Computed values

Calculations on the neutral boron vacancy (site 1 of 2) in BN (space group No. 187) (48-atom simulation cell, B-rich chemical potentials) with rSCAN (remark: doubtful: it includes the strain energy of another functional's geometry) yield a formation energy of 10.35 eV. Calculations on the (11-20) surface of CuPt-ordered InGaSb2 (8.9 Å slab) with PW91 yield an ionization potential of 4.61 eV. Calculations on P substituting for C in Sn3SiC4 (space group P-43m) (1 in 16) with PET-MAD-S 1.6 (machine-learned potential) yield a substitution energy of -0.59 eV. Calculations on a neutral antimony-on-ruthenium antisite in half-Heusler TaRuSb (24-site supercell, all Δμ = 0 relative to the elemental phases) with GGA-PBE yield a formation energy of 7.43 eV. Calculations on LaRu3Si2 (space group No. 191) with GGA-PBEsol yield a density of states within about 0.4 eV of the Fermi level of 0.827 states/eV per atom. With r²SCAN, we obtain for the (11-20) surface of MnMoN2 (space group No. 194) (4.2 Å slab) (remark: doubtful) a work function of 4.27 eV. Calculations on a two-dimensional structure of NbWSe4 (space group No. 8) (3-layer slab) with PBE+D3(BJ) yield a cleavage energy of 0.65 J/m2. Calculations on YScTa2O8 (space group P2) with GGA-PBE (remark: doubtful: it includes the strain energy of another functional's geometry) yield a formation energy of -3.22 eV/atom. Calculations on Rb2ClBr (space group P4/mmm) with GGA-PBE yield a volume of 34.4 Å³/atom. With HSE06@PBE, we obtain for the (100) surface of HfZrO4 (space group No. 59) (7.2 Å slab) an electron affinity of 1.61 eV. With GGA-PBEsol, we obtain for a neutral indium-on-gallium antisite (site 2 of 4) in InGa2Sb3 (space group No. 1) (supercell size: 24 atoms) a mean outward shift of the defect site's first shell of neighbours of 0.112 Å and a largest shift of a host atom of 0.135 Å. With DFT-LDA, we obtain for YAlO3 (space group Pnma) a computed smallest direct gap of 5.683 eV. Calculations on Pd3PtAl3Ge (space group No. 146) with MACE-MPA-0 (machine-learned potential) yield a shear modulus (Hill average) of 55.26 GPa, a Young's modulus (Hill average) of 146.5 GPa, an elastic constant C11 of 207.5 GPa, an elastic constant C12 of 98.83 GPa, an elastic constant C13 of 103.4 GPa and an elastic constant C33 of 238.0 GPa. With r2SCAN+rVV10, we obtain for a neutral selenium-on-sulfur antisite in NbWSSe3 (space group No. 156) (supercell size: 24 atoms) a density of states within about 0.4 eV of the Fermi level of 0.370 states/eV per atom. With DFT-LDA, we obtain for the (100) surface of In3P2As (space group No. 139) (3.9 Å slab) (remark: doubtful) a work function of 4.84 eV. Calculations on the neutral silicon vacancy (next to 4 Si) in GeSi3 (space group No. 160) (supercell size: 28 atoms) with GGA-PBEsol yield a mean outward shift of the defect site's first shell of neighbours of -0.582 Å and a largest shift of a host atom of 2.146 Å.